Relaxed structures from a DFT study of these cases:
- B on Si's site with added H near the interface of SiO2 on Si(001) (model 3)
- B on Si's site near the interface of SiO2 on Si(001) (model 3)

They can include metastable forms and reference structures, such as a clean host or a free molecule. Learned potentials proposed many of the starting structures, and made any amorphous part.

A periodic cell (BH7O69Si132), relaxed in r2SCAN:
209
Lattice="10.8886 0 0 0 10.8886 0 0.5359 0.1607 30.0152" pbc="T T T"
O 8.319 2.702 0.247
O 2.814 8.188 0.153
Si 4.403 4.103 0.632
Si 1.66 7.096 0.605
Si 3.934 9.311 0.626
Si 1.288 1.281 0.716
Si 9.142 9.097 0.744
Si 7.249 1.559 0.773
Si 9.434 3.771 0.833
Si 7.454 7.373 0.77
Si 2.821 5.406 1.848
Si 5.578 8.204 1.944
Si 2.832 0.03 1.972
Si 8.324 5.514 1.973
Si 0.092 8.202 1.969
Si 5.675 2.766 2.057
Si 8.299 10.84 2.098
Si 0.043 2.612 2.177
Si 4.227 1.381 3.333
Si 1.489 4.082 3.322
Si 4.221 6.758 3.265
Si 1.456 9.563 3.349
Si 6.98 4.157 3.404
Si 9.715 6.787 3.381
Si 6.841 9.561 3.412
Si 9.629 1.262 3.522
Si 2.85 8.146 4.64
Si 2.854 2.735 4.696
Si 0.164 5.428 4.741
Si 5.554 5.463 4.728
Si 8.279 8.164 4.696
Si 5.532 0.035 4.769
Si 8.289 2.73 4.765
Si 0.142 10.841 4.82
Si 1.499 1.372 6.094
Si 6.913 1.383 6.121
Si 4.202 4.091 6.086
Si 9.676 4.073 6.101
Si 1.518 6.811 6.075
Si 6.929 6.816 6.085
Si 4.173 9.511 6.066
Si 9.628 9.491 6.12
Si 8.299 5.441 7.437
Si 11.014 8.138 7.446
Si 5.555 8.175 7.439
Si 2.834 10.877 7.44
Si 5.56 2.745 7.46
Si 11.018 2.71 7.467
Si 2.853 5.452 7.464
Si 8.281 10.887 7.469
Si 4.194 1.367 8.781
Si 9.646 1.36 8.841
Si 1.474 4.083 8.818
Si 6.942 4.093 8.815
Si 4.219 6.815 8.834
Si 9.664 6.782 8.813
Si 1.468 9.521 8.805
Si 6.911 9.52 8.822
Si 5.53 10.906 10.143
Si 2.842 2.712 10.152
Si 8.294 2.749 10.203
Si 10.997 5.417 10.194
Si 5.61 5.46 10.185
Si 8.278 8.125 10.158
Si 2.833 8.18 10.179
Si 11.008 10.87 10.183
Si 1.499 1.353 11.522
Si 6.899 1.358 11.513
Si 4.203 4.105 11.499
Si 1.497 6.77 11.528
Si 9.62 9.492 11.506
Si 4.186 9.575 11.529
Si 9.632 4.106 11.613
Si 6.974 6.774 11.6
Si 5.411 2.619 12.848
Si 10.95 8.079 12.838
Si 5.583 8.218 12.822
Si 8.229 10.85 12.833
Si 11.05 2.715 12.868
Si 2.917 5.463 12.906
Si 2.834 10.915 12.938
Si 8.242 5.379 13.083
H 6.253 3.676 13.794
Si 9.557 1.381 14.096
Si 1.422 9.434 14.13
Si 1.559 4.069 14.225
Si 4.342 6.857 14.226
Si 6.887 9.529 14.26
Si 4.159 1.384 14.424
Si 9.659 6.797 14.357
B 7.184 4.358 14.523
Si 10.88 10.787 15.373
Si 8.285 2.851 15.46
Si 2.848 8.179 15.502
Si 11.119 5.405 15.607
Si 5.91 5.655 15.583
Si 8.267 8.218 15.662
Si 5.599 10.915 15.688
Si 3.037 3.01 15.769
O 1.079 0.903 16.085
Si 10.081 3.659 16.759
Si 4.288 4.646 16.836
Si 7.283 1.24 16.885
Si 1.829 6.582 16.877
Si 4.015 9.635 16.891
Si 9.411 9.802 16.899
Si 0.801 2.026 17.224
O 2.307 2.655 17.249
Si 6.913 7.112 17.238
O 8.384 0.114 17.38
O 3.099 5.663 17.374
H 3.096 10.563 17.61
H 9.714 4.043 18.136
O 6.766 2.024 18.222
O 5.03 4.033 18.15
O 1.096 7.23 18.183
O 10.005 9.034 18.228
Si 5.386 8.521 18.375
O 11.191 1.224 18.538
Si 6.328 3.43 18.89
O 7.575 4.475 18.918
O 9.575 6.468 18.939
Si 10.637 7.704 18.933
Si 8.001 6.045 19.126
O 6.014 9.8 19.227
O 4.773 7.51 19.527
Si 10.924 1.239 20.128
O 5.859 3.139 20.392
O 11.072 8.135 20.431
O 9.337 1.176 20.501
O 4.691 0.792 20.729
O 0.676 2.607 20.669
O 7.734 6.338 20.72
Si 5.67 10.396 20.703
O 0.713 10.78 20.74
O 3.268 2.949 21.011
Si 4.571 7.669 21.132
Si 4.735 2.337 21.224
O 1.608 4.962 21.396
Si 10.953 9.437 21.382
O 7.052 10.881 21.361
O 3.048 7.265 21.488
O 4.927 9.206 21.526
Si 8.609 0.241 21.62
Si 1.795 3.342 21.562
O 9.37 9.701 21.631
O 5.529 6.687 21.979
Si 7.024 6.113 22.166
Si 2.342 6.071 22.318
O 6.991 4.554 22.631
O 5.228 2.505 22.761
O 0.801 9.164 22.785
O 8.761 0.942 23.061
O 1.531 2.823 23.067
O 3.485 5.243 23.114
O 1.352 6.689 23.429
O 7.732 6.959 23.356
Si 6.216 3.491 23.591
H 1.984 3.234 23.81
Si 0.679 8.059 23.955
O 10.034 7.743 24.269
O 7.227 2.559 24.44
Si 8.099 1.196 24.503
O 5.346 4.344 24.661
Si 3.93 5.109 24.651
Si 8.594 7.211 24.701
O 7.185 10.797 24.923
O 2.753 4.2 25.313
O 4.056 6.561 25.335
O 1.379 8.612 25.285
O 9.322 1.419 25.538
O 8.73 5.806 25.515
O 7.958 8.356 25.667
O 5.44 8.82 25.728
Si 6.887 9.546 25.922
H 2.842 10.593 25.872
O 0.762 2.681 26.157
Si 4.547 7.65 26.429
Si 2.154 9.43 26.442
Si 10.162 2.226 26.649
Si 2.04 3.557 26.612
O 9.362 3.602 26.989
Si 8.975 5.181 26.99
O 3.253 8.388 27.068
O 3.124 2.604 27.336
O 5.295 4.142 27.421
O 6.936 10.168 27.426
O 5.404 6.825 27.541
O 1.635 4.77 27.592
O 1.098 9.95 27.557
O 5.381 1.433 27.737
O 10.188 6.022 27.692
O 7.608 5.354 27.83
O 10.363 1.188 27.886
Si 4.575 2.806 28.012
Si 6.026 5.434 28.102
Si 6.156 0.217 28.491
Si 0.581 5.519 28.557
Si 11.029 10.76 28.578
O 9.917 9.738 29.184
O 1.378 6.719 29.291
O 5.098 10.18 29.299
H 7.704 7.294 29.352
O 7.214 0.914 29.488
O 4.421 3.098 29.601
O 10.909 4.442 29.616
H 2.346 2.385 29.739
O 5.769 5.344 29.709
O 0.964 0.326 29.891

A periodic cell (BH7O69Si132), relaxed in r2SCAN:
209
Lattice="10.8886 0 0 0 10.8886 0 0.5359 0.1607 30.0152" pbc="T T T"
O 2.811 8.182 0.158
O 8.315 2.692 0.252
Si 4.399 4.095 0.631
Si 1.659 7.088 0.619
Si 3.931 9.303 0.637
Si 1.285 1.28 0.721
Si 7.246 1.549 0.785
Si 9.426 3.765 0.841
Si 7.451 7.37 0.785
Si 9.14 9.092 0.757
Si 2.821 5.398 1.857
Si 2.824 0.022 1.98
Si 8.317 5.507 1.984
Si 0.09 8.194 1.982
Si 5.574 8.201 1.96
Si 5.668 2.758 2.063
Si 8.297 10.834 2.112
Si 0.04 2.609 2.183
Si 4.222 1.374 3.344
Si 1.487 4.076 3.333
Si 4.218 6.752 3.279
Si 6.974 4.151 3.417
Si 9.711 6.778 3.393
Si 1.451 9.556 3.364
Si 6.838 9.556 3.428
Si 9.628 1.258 3.533
Si 2.851 2.728 4.709
Si 5.55 5.459 4.745
Si 2.847 8.14 4.656
Si 8.275 8.155 4.71
Si 5.528 0.031 4.786
Si 8.287 2.725 4.78
Si 0.16 5.42 4.754
Si 0.139 10.837 4.835
Si 1.5 1.365 6.111
Si 6.911 1.38 6.139
Si 4.2 4.083 6.101
Si 9.68 4.063 6.122
Si 1.514 6.8 6.09
Si 6.924 6.815 6.105
Si 4.169 9.506 6.084
Si 9.623 9.483 6.132
Si 8.289 5.427 7.449
Si 0.141 2.703 7.494
Si 5.554 2.738 7.482
Si 2.851 5.442 7.48
Si 11.01 8.13 7.459
Si 5.554 8.179 7.465
Si 2.833 10.874 7.462
Si 8.28 10.881 7.485
Si 4.19 1.36 8.813
Si 6.936 4.083 8.84
Si 4.218 6.805 8.847
Si 9.652 6.772 8.816
Si 1.463 9.512 8.82
Si 9.651 1.345 8.856
Si 1.499 4.064 8.854
Si 6.894 9.544 8.854
Si 5.536 0.055 10.208
Si 2.882 2.712 10.218
Si 8.281 2.71 10.214
Si 5.589 5.444 10.209
Si 10.991 5.403 10.187
Si 8.264 8.126 10.151
Si 2.836 8.176 10.188
Si 11.014 10.858 10.211
Si 1.489 6.758 11.51
Si 9.598 9.477 11.509
Si 1.52 1.332 11.56
Si 6.856 1.429 11.61
Si 4.285 4.05 11.593
Si 9.622 4.083 11.586
Si 6.965 6.779 11.588
Si 4.175 9.579 11.555
Si 10.932 8.053 12.819
Si 5.56 8.205 12.84
Si 8.194 10.836 12.83
Si 11.02 2.684 12.863
Si 2.9 5.431 12.866
Si 8.184 5.319 13.029
Si 2.866 10.916 13.011
Si 5.72 2.919 13.132
Si 9.511 1.359 14.102
Si 1.361 9.422 14.141
Si 1.547 4.037 14.189
Si 4.284 6.825 14.204
B 6.984 4.195 14.261
Si 9.657 6.71 14.296
Si 6.885 9.496 14.293
Si 4.263 1.452 14.423
Si 8.192 2.911 15.308
Si 5.867 5.535 15.437
Si 10.794 10.761 15.404
Si 2.721 8.062 15.485
Si 11.106 5.34 15.594
Si 8.288 8.122 15.61
Si 2.995 2.962 15.733
Si 5.51 10.806 15.75
O 1.045 0.814 16.124
H 7.366 2.008 16.18
Si 9.992 3.608 16.675
Si 4.298 4.547 16.752
Si 3.873 9.512 16.836
Si 1.831 6.439 16.92
Si 9.392 9.653 16.93
Si 6.935 6.966 17.141
Si 0.736 2.008 17.178
O 2.232 2.653 17.213
O 3.165 5.587 17.389
Si 6.768 0.359 17.719
H 3.059 10.402 17.714
O 8.271 10.659 17.652
O 5.106 3.791 17.967
H 9.691 3.999 18.066
Si 5.384 8.415 18.168
O 10.114 8.866 18.174
O 1.149 7.024 18.29
O 11.134 1.262 18.531
O 6.728 1.76 18.537
Si 6.319 3.311 18.894
O 7.584 4.332 18.878
O 5.998 10.078 18.942
O 9.572 6.358 18.97
Si 10.673 7.562 18.96
Si 7.994 5.918 19.087
O 4.966 7.545 19.487
Si 10.903 1.269 20.115
O 5.744 3.305 20.395
O 9.321 1.223 20.508
O 11.056 8.091 20.45
O 4.673 0.914 20.627
Si 5.646 10.536 20.559
O 0.647 2.636 20.671
O 7.68 6.23 20.669
O 0.673 10.781 20.693
O 3.199 2.984 21.097
Si 4.64 7.723 21.067
Si 4.685 2.429 21.231
O 7.047 10.913 21.209
O 4.915 9.311 21.297
Si 10.917 9.436 21.341
O 1.594 5.031 21.382
O 3.122 7.279 21.382
Si 8.591 0.256 21.585
Si 1.717 3.408 21.588
O 9.327 9.706 21.563
O 5.601 6.855 22.015
Si 7.044 6.13 22.159
Si 2.386 6.13 22.268
O 6.923 4.591 22.665
O 5.235 2.492 22.752
O 0.743 9.224 22.765
O 8.679 0.915 23.042
O 1.387 2.94 23.093
O 3.516 5.292 23.079
O 7.855 6.952 23.297
O 1.438 6.796 23.382
Si 6.185 3.495 23.613
H 1.825 3.355 23.845
Si 0.717 8.126 23.946
O 10.107 7.733 24.334
O 7.214 2.571 24.443
Si 8.074 1.199 24.507
Si 3.896 5.126 24.638
O 5.281 4.306 24.68
Si 8.64 7.213 24.693
O 7.157 10.81 24.941
O 1.455 8.721 25.232
O 2.683 4.25 25.279
O 4.053 6.567 25.33
O 9.327 1.426 25.5
O 8.727 5.808 25.51
O 7.963 8.367 25.618
O 5.441 8.81 25.733
Si 6.885 9.541 25.928
H 2.91 10.643 25.984
O 0.763 2.677 26.16
Si 4.547 7.643 26.439
Si 2.186 9.463 26.469
Si 10.158 2.22 26.636
Si 2.039 3.565 26.603
O 9.354 3.596 26.97
Si 8.985 5.18 26.985
O 3.251 8.377 27.077
O 3.162 2.622 27.272
O 5.344 4.127 27.416
O 6.941 10.149 27.435
O 5.409 6.81 27.538
O 1.651 4.753 27.616
O 1.085 9.938 27.558
O 5.386 1.418 27.738
O 10.214 6.012 27.666
O 7.63 5.369 27.837
O 10.343 1.168 27.861
Si 4.595 2.804 27.998
Si 6.045 5.428 28.11
Si 6.158 0.203 28.502
Si 0.586 5.51 28.566
Si 11.016 10.755 28.579
O 9.911 9.733 29.192
O 1.377 6.711 29.3
O 5.097 10.166 29.303
H 7.7 7.298 29.365
O 7.216 0.902 29.494
O 4.412 3.105 29.58
O 10.886 4.439 29.611
H 2.352 2.38 29.743
O 5.776 5.335 29.711
O 0.954 0.339 29.878

A periodic cell (BH7O69Si132), relaxed in r2SCAN:
209
Lattice="10.8886 0 0 0 10.8886 0 0.5359 0.1607 30.0152" pbc="T T T"
O 8.326 2.692 0.248
O 2.818 8.178 0.154
Si 4.403 4.101 0.637
Si 1.662 7.088 0.611
Si 3.936 9.301 0.629
Si 1.292 1.27 0.719
Si 9.143 9.088 0.748
Si 7.251 1.553 0.776
Si 9.441 3.761 0.834
Si 7.459 7.362 0.772
Si 2.824 5.4 1.855
Si 5.583 8.195 1.945
Si 2.836 0.019 1.975
Si 8.33 5.503 1.973
Si 0.096 8.195 1.973
Si 5.68 2.762 2.059
Si 8.303 10.832 2.099
Si 0.051 2.604 2.178
Si 4.234 1.373 3.332
Si 1.495 4.072 3.326
Si 4.227 6.75 3.268
Si 6.99 4.148 3.408
Si 9.721 6.776 3.38
Si 1.462 9.552 3.354
Si 6.846 9.551 3.413
Si 9.637 1.251 3.521
Si 2.858 8.138 4.644
Si 2.863 2.724 4.697
Si 0.168 5.418 4.741
Si 5.563 5.456 4.729
Si 8.284 8.151 4.694
Si 5.538 0.027 4.768
Si 8.302 2.719 4.768
Si 0.15 10.832 4.822
Si 1.511 1.361 6.096
Si 6.923 1.371 6.119
Si 4.213 4.08 6.083
Si 9.692 4.058 6.107
Si 1.524 6.797 6.073
Si 6.935 6.809 6.089
Si 4.182 9.505 6.069
Si 9.635 9.477 6.114
Si 8.303 5.423 7.431
Si 0.133 8.126 7.442
Si 5.564 8.172 7.445
Si 2.846 10.871 7.445
Si 0.155 2.7 7.477
Si 5.57 2.733 7.457
Si 2.862 5.439 7.458
Si 8.29 10.871 7.463
Si 9.66 1.339 8.827
Si 4.209 1.359 8.787
Si 1.518 4.061 8.833
Si 6.949 4.078 8.816
Si 4.222 6.805 8.824
Si 9.671 6.761 8.799
Si 1.476 9.509 8.799
Si 6.918 9.521 8.831
Si 8.285 8.103 10.142
Si 2.904 2.714 10.194
Si 8.298 2.708 10.187
Si 5.595 5.441 10.173
Si 11.018 5.401 10.171
Si 2.84 8.17 10.174
Si 5.554 10.923 10.162
Si 11.021 10.856 10.178
Si 1.531 1.333 11.513
Si 1.503 6.752 11.516
Si 9.633 9.459 11.484
Si 4.194 9.575 11.516
Si 6.887 1.391 11.554
Si 4.303 4.061 11.571
Si 9.659 4.064 11.562
Si 6.972 6.743 11.568
Si 11.065 2.685 12.848
Si 10.944 8.046 12.835
Si 5.597 8.211 12.794
Si 8.226 10.814 12.787
Si 2.914 5.421 12.879
Si 2.871 10.924 12.949
Si 8.222 5.29 13.004
Si 5.71 2.845 13.056
Si 9.597 1.291 14.043
B 7.144 3.927 14.118
Si 1.427 9.421 14.115
Si 1.551 4.053 14.219
Si 4.249 6.917 14.167
Si 6.88 9.522 14.244
Si 9.613 6.728 14.309
Si 4.244 1.444 14.359
H 6.516 4.776 15.065
Si 8.285 2.727 15.351
Si 10.888 10.743 15.368
Si 2.799 8.168 15.531
Si 11.077 5.38 15.584
Si 8.264 8.191 15.618
Si 3.029 2.969 15.744
Si 5.57 10.904 15.662
Si 5.619 5.931 15.788
O 1.068 0.869 16.091
Si 10.027 3.615 16.687
Si 7.263 1.198 16.839
Si 4.152 4.612 16.919
Si 1.751 6.557 16.893
Si 3.985 9.647 16.884
Si 9.394 9.775 16.88
Si 0.773 2.014 17.203
O 2.284 2.632 17.23
Si 6.927 7.208 17.294
O 8.355 10.963 17.359
O 2.949 5.592 17.474
H 3.07 10.582 17.596
H 9.598 3.986 18.05
O 6.775 2.041 18.156
O 4.98 3.998 18.176
O 1.039 7.255 18.18
O 9.934 9.021 18.239
Si 5.36 8.592 18.402
O 11.15 1.238 18.53
Si 6.308 3.407 18.877
O 7.523 4.489 18.906
O 9.545 6.449 18.944
Si 10.585 7.705 18.945
Si 7.97 6.043 19.145
O 5.97 9.867 19.258
O 4.774 7.547 19.537
Si 10.901 1.256 20.122
O 5.874 3.079 20.383
O 11.019 8.141 20.441
O 9.316 1.21 20.514
O 0.678 2.615 20.654
O 7.722 6.333 20.737
Si 5.639 10.425 20.75
O 0.679 10.787 20.727
O 4.628 0.792 20.792
O 3.271 3.003 20.99
Si 4.565 7.679 21.147
Si 4.715 2.35 21.235
O 1.584 4.98 21.398
Si 10.914 9.453 21.382
O 7.022 10.932 21.387
Si 1.79 3.361 21.549
O 3.038 7.276 21.485
Si 8.585 0.277 21.634
O 4.932 9.207 21.563
O 9.333 9.729 21.633
O 5.514 6.68 21.983
Si 7.01 6.112 22.184
Si 2.324 6.086 22.319
O 6.983 4.552 22.64
O 5.199 2.535 22.771
O 0.77 9.184 22.782
O 1.54 2.822 23.049
O 8.751 0.97 23.075
O 3.464 5.257 23.117
O 1.335 6.712 23.424
O 7.714 6.962 23.371
Si 6.198 3.502 23.607
H 1.988 3.232 23.797
Si 0.661 8.08 23.954
O 10.018 7.758 24.269
Si 8.081 1.204 24.519
O 7.196 2.56 24.458
O 5.333 4.37 24.667
Si 3.909 5.12 24.655
Si 8.585 7.216 24.712
O 7.174 10.795 24.923
O 2.739 4.197 25.308
O 4.028 6.571 25.339
O 1.368 8.633 25.279
O 8.734 5.81 25.52
O 9.3 1.424 25.556
O 7.946 8.356 25.678
O 5.428 8.821 25.733
Si 6.875 9.548 25.927
H 2.838 10.604 25.879
O 0.75 2.676 26.163
Si 4.531 7.655 26.435
Si 2.144 9.442 26.443
Si 2.03 3.556 26.613
Si 10.15 2.228 26.663
O 9.356 3.607 26.999
Si 8.97 5.186 26.999
O 3.238 8.397 27.071
O 3.117 2.607 27.335
O 5.29 4.139 27.422
O 6.929 10.173 27.428
O 5.386 6.822 27.542
O 1.626 4.774 27.585
O 1.086 9.959 27.556
O 5.371 1.431 27.742
O 10.181 6.026 27.706
O 7.597 5.362 27.826
O 10.351 1.19 27.899
Si 4.567 2.806 28.017
Si 6.015 5.434 28.104
Si 6.15 0.217 28.497
Si 0.578 5.517 28.562
Si 11.018 10.76 28.586
O 9.911 9.731 29.186
O 1.38 6.712 29.296
O 5.095 10.174 29.302
H 7.71 7.285 29.354
O 7.21 0.914 29.49
O 4.415 3.098 29.605
O 10.914 4.431 29.614
H 2.35 2.364 29.734
O 5.764 5.343 29.71
O 0.955 0.318 29.899

A periodic cell (BH7O69Si132, charge -1, net moment 1 μB), relaxed in r2SCAN:
209
Lattice="10.8886 0 0 0 10.8886 0 0.5359 0.1607 30.0152" pbc="T T T"
O 2.817 8.188 0.145
O 8.324 2.701 0.239
Si 4.41 4.101 0.632
Si 1.664 7.095 0.605
Si 3.936 9.31 0.627
Si 1.295 1.281 0.717
Si 9.149 9.096 0.746
Si 7.254 1.558 0.771
Si 9.437 3.769 0.832
Si 7.459 7.373 0.77
Si 2.825 5.404 1.844
Si 5.582 8.205 1.943
Si 2.836 0.029 1.974
Si 8.329 5.513 1.973
Si 0.099 8.201 1.97
Si 5.683 2.765 2.058
Si 8.304 10.841 2.096
Si 0.046 2.609 2.175
Si 4.233 1.383 3.332
Si 1.493 4.082 3.32
Si 4.224 6.757 3.264
Si 6.988 4.156 3.407
Si 9.72 6.787 3.382
Si 1.46 9.562 3.353
Si 6.845 9.562 3.411
Si 9.632 1.262 3.523
Si 2.855 8.146 4.643
Si 2.861 2.737 4.695
Si 0.17 5.429 4.74
Si 5.557 5.462 4.727
Si 8.282 8.164 4.696
Si 5.538 0.038 4.77
Si 8.299 2.731 4.772
Si 0.146 10.843 4.823
Si 1.506 1.377 6.093
Si 6.919 1.384 6.125
Si 4.206 4.092 6.09
Si 9.691 4.073 6.108
Si 1.522 6.81 6.078
Si 6.93 6.816 6.082
Si 4.179 9.514 6.065
Si 9.632 9.492 6.121
Si 8.301 5.441 7.431
Si 11.017 8.14 7.45
Si 5.56 8.178 7.438
Si 2.839 10.884 7.439
Si 0.151 2.717 7.48
Si 5.566 2.746 7.465
Si 2.856 5.452 7.47
Si 8.287 10.889 7.476
Si 4.2 1.364 8.785
Si 9.657 1.363 8.841
Si 1.502 4.08 8.846
Si 6.95 4.097 8.816
Si 4.221 6.821 8.831
Si 9.663 6.779 8.809
Si 1.472 9.53 8.802
Si 6.915 9.52 8.825
Si 2.897 2.722 10.191
Si 8.293 2.742 10.207
Si 10.99 5.415 10.192
Si 5.611 5.466 10.178
Si 8.281 8.124 10.162
Si 2.833 8.19 10.175
Si 5.541 10.916 10.153
Si 11.021 10.881 10.191
Si 1.524 1.36 11.531
Si 6.887 1.374 11.505
Si 4.278 4.102 11.536
Si 1.471 6.794 11.508
Si 9.615 9.505 11.501
Si 4.192 9.579 11.531
Si 9.626 4.103 11.615
Si 6.979 6.764 11.597
Si 10.934 8.088 12.841
Si 5.581 8.206 12.819
Si 8.206 10.866 12.822
Si 11.059 2.716 12.867
Si 2.902 5.48 12.855
Si 2.878 10.943 12.953
Si 8.185 5.318 13.092
Si 5.429 3.226 13.451
Si 9.559 1.37 14.084
Si 1.441 9.442 14.114
H 4.343 4.048 14.192
Si 1.599 4.061 14.207
Si 4.33 6.837 14.212
Si 9.64 6.756 14.325
Si 6.894 9.511 14.254
Si 4.234 1.4 14.425
B 7.029 4.206 14.391
Si 8.232 2.834 15.392
Si 10.88 10.772 15.358
Si 5.902 5.587 15.541
Si 2.844 8.164 15.49
Si 11.122 5.382 15.573
Si 8.268 8.185 15.65
Si 5.604 10.882 15.688
Si 3.056 2.972 15.794
O 1.061 0.884 16.099
Si 10.032 3.643 16.695
Si 4.283 4.63 16.846
Si 7.286 1.222 16.855
Si 1.822 6.561 16.859
Si 4.015 9.609 16.885
Si 9.405 9.782 16.877
Si 0.758 2.032 17.204
Si 6.898 7.07 17.209
O 2.251 2.673 17.259
O 8.392 0.103 17.371
O 3.093 5.657 17.377
H 3.107 10.54 17.615
H 9.678 4.049 18.07
O 6.765 2.025 18.188
O 5.035 4.066 18.187
O 1.09 7.213 18.17
O 10.002 9.025 18.218
Si 5.393 8.491 18.357
O 11.147 1.24 18.532
Si 6.334 3.419 18.881
O 9.57 6.457 18.94
Si 10.631 7.691 18.912
O 7.585 4.456 18.952
Si 7.992 6.037 19.108
O 6.015 9.769 19.231
O 4.779 7.485 19.523
Si 10.901 1.234 20.116
O 5.87 3.09 20.385
O 11.068 8.121 20.417
O 9.317 1.167 20.506
O 4.678 0.76 20.739
O 0.662 2.587 20.686
O 7.728 6.345 20.712
Si 5.663 10.367 20.698
O 0.695 10.772 20.722
O 3.267 2.929 21.004
Si 4.57 7.645 21.12
Si 4.734 2.31 21.212
O 1.603 4.94 21.395
Si 10.944 9.425 21.36
O 7.038 10.859 21.373
O 3.043 7.246 21.479
O 4.923 9.178 21.53
Si 8.597 0.222 21.616
Si 1.795 3.319 21.557
O 9.362 9.685 21.627
O 5.517 6.661 21.982
Si 7.021 6.102 22.149
Si 2.335 6.055 22.306
O 6.996 4.541 22.617
O 5.22 2.495 22.755
O 0.797 9.155 22.766
O 8.759 0.921 23.06
O 1.546 2.807 23.07
O 3.475 5.23 23.111
O 1.343 6.677 23.417
O 7.719 6.945 23.353
Si 6.215 3.482 23.573
H 2.013 3.222 23.802
Si 0.672 8.052 23.934
O 10.027 7.74 24.252
O 7.224 2.551 24.429
Si 8.097 1.19 24.497
O 5.351 4.339 24.648
Si 3.934 5.101 24.642
Si 8.589 7.205 24.688
O 7.183 10.794 24.929
O 2.763 4.194 25.316
O 4.061 6.555 25.324
O 1.37 8.601 25.269
O 9.322 1.42 25.531
O 8.737 5.803 25.508
O 7.956 8.348 25.66
O 5.439 8.817 25.728
Si 6.888 9.54 25.922
H 2.838 10.579 25.853
O 0.765 2.678 26.157
Si 4.545 7.643 26.421
Si 2.147 9.419 26.425
Si 10.163 2.224 26.643
Si 2.044 3.554 26.613
O 9.365 3.601 26.983
Si 8.979 5.181 26.983
O 3.245 8.378 27.053
O 3.127 2.6 27.338
O 5.301 4.136 27.413
O 6.938 10.159 27.427
O 5.401 6.818 27.534
O 1.093 9.947 27.539
O 1.638 4.769 27.589
O 5.385 1.428 27.729
O 10.193 6.02 27.686
O 7.61 5.354 27.819
O 10.362 1.183 27.878
Si 4.581 2.801 28.01
Si 6.028 5.43 28.097
Si 6.16 0.213 28.49
Si 0.584 5.518 28.556
Si 11.034 10.758 28.57
O 9.926 9.737 29.182
O 1.381 6.718 29.287
O 5.098 10.18 29.297
H 7.709 7.295 29.351
O 7.218 0.915 29.481
O 4.434 3.093 29.597
O 10.91 4.439 29.61
H 2.356 2.391 29.747
O 5.774 5.34 29.701
O 0.982 0.329 29.87
